Computed values

When trigonal HfSnSe4 (P-3m1, trigonal) (+2% equibiaxial strain in (0001)) is calculated with rev-vdW-DF2 (remark: without LO-TO splitting), the highest phonon wavenumber at q = 0 (without LO–TO splitting) is 243 1/cm.
When monoclinic C2As2F12N2Te4 (P21/c, monoclinic) (at a pressure of 4 GPa) is calculated with r²SCAN+D3(BJ), the electron effective mass is 1.07 m_0.